Calculated properties

[HSE06] Zn3In, slab cut parallel to the (001) plane, thickness of about 8 Å, with substitution of the outermost In by Pb (remark: doubtful): DOS within ~0.2 eV of EF = 0.170 states/eV per atom
[HSEsol+SOC] VMo4 (space group C2/m), (010) face, t_film = 4.4 Å: calculated energy band gap = 0.0 eV